hybrid organosilica glass (SiCOH) with CH2 substituted for one in four bridging oxygens (simulation cell Si32C16O48H32), one HCl molecule by transition-state theory on rev-vdW-DF2 on r2SCAN+rVV10 geometries (remark: not checked against measurements; the glass is a bond-switching model; uncertain by an order of magnitude or more; a real film may be far more permeable; in some cells the top is approximate, as no saddle converged, or what the saddle joins is unconfirmed, or the barrier is only a lower bound for its path, or a lower path may be missing) → log10 of the permeation coefficient in mol/(m·s·Pa) (low-pressure limit, 200 °C, median of 5 cells) -24.0, log10 of the permeation coefficient in mol/(m·s·Pa) (low-pressure limit, 400 °C, median of 5 cells) -21.3